We ran HSE06@PBE on tetragonal bismuth chloride oxide [P4/nmm, tetragonal] and found that its computed minimum vertical band gap is 4.129 eV. Measurements on it find a smallest direct gap of 3.5 eV (298 K, optical absorption).

When ScSnSe<sub>2</sub>I [I-4m2, tetragonal] (+3% [001] uniaxial strain, lateral dimensions fixed) is calculated with r2SCAN meta-GGA, the computed minimum vertical band gap is 0.945 eV.

We ran r2SCAN meta-GGA on K<sub>2</sub>GeBr<sub>6</sub> [Fm-3m, cubic] and found that its computed minimum vertical band gap is 0.926 eV.

When ScSbSe<sub>3</sub> [R3m, rhombohedral] is calculated with r2SCAN meta-GGA, the computed minimum vertical band gap is 0.937 eV.